First-principles data

A Mg atom (bonded to 3 O of the surface) of the adsorbed product of the step O-H* + O-Mg(C5H5)* → (O)2Mg* + CpH (earlier: MgCp2 binds at O-H and loses Cp as CpH) on hydroxyl-terminated MgO(111) with 13.1 bridging OH groups per square nanometer (areal coverage of 1.09 per square nanometer) was studied in HSE06 ΔSCF on r2SCAN+rVV10 geometries (remark: its lab check passed, but had no case like this; its calibration, in a metal, may not carry over; the product may have lower forms), where its Mg 2p3/2 core-electron binding energy (CEBE) from the adsorbate-free substrate's vacuum level on a scale anchored to one measured line equals 53.37 eV.

Within PBEsol ΔSCF on r2SCAN+rVV10 geometries, a Mg atom (bonded to 5 O of the surface) of the adsorbed product of the step O-H* + O-Mg(C5H5)* → (O)2Mg* + CpH (earlier: MgCp2 binds at O-H and loses Cp as CpH) on amorphous InGaZnO4 surface at a coverage of 6.9 OH per nm² (areal coverage of 0.86 per square nanometer) (remark: its lab check passed, but had no case like this; one small patch, and a learned potential made the glass; the surface is metastable, as it has a lower form; its calibration, in a metal, may not carry over; the product may have lower forms) is found to have a Mg 2p3/2 core-electron binding energy (CEBE) from the adsorbate-free substrate's vacuum level on a scale anchored to one measured line of 54.94 eV.